Computed values

1. hydroxylated (101) face of α-cristobalite SiO2 with 4.9 OH nm⁻² present as single silanols, band of the symmetric C-H stretch of CH3 bonded to O (3 modes per cell) at the reacting site after the step Hf-O-H* + Ti(OMe)4 → Hf-O-Ti(OMe)3* + MeOH (earlier: HfCl4 binds at O-H and loses Cl as HCl, then H2O replaces the grafted group's Cl with OH, releasing HCl (three times)), slab model with a cell area of 1.6 nm²: r2SCAN+rVV10 (remark: such values missed their lab check in r2SCAN+rVV10; the product may have lower forms) harmonic wavenumber of the band's lowest mode 2984 cm-1, harmonic wavenumber of the band's highest mode 3000 cm-1
2. adsorbate-free Mo(110), band of the symmetric C-H stretch of CH3 bonded to C (2 modes per cell) at the reacting site after the step Ru(dmbd)(CO)3 → Ru(dmbd)(CO)2* + CO* (dmbd = 2,3-dimethylbutadiene), slab model with a cell area of 1.1 nm²: r2SCAN+rVV10 (remark: such values missed their lab check in r2SCAN+rVV10; the product may have lower forms) harmonic wavenumber of the band's lowest mode 2992 cm-1, harmonic wavenumber of the band's highest mode 3015 cm-1